Computed values

crystal; space group; functional; volume [Å³ per atom]
Al1 Co4 Ga2 Mn1; P4/mmm; SevenNet-0 (machine-learned potential); 11.8
Co4 Ga2 Nb1 Ta1; P4/mmm; DFT (PBEsol); 12.7
Al1 Cu1 Lu1; P-62m; PET-MAD-S 1.6 (machine-learned potential); 18.0
Pt1 Rh1 Sc1 Y1; P4mm; r2SCAN+SOC; 18.8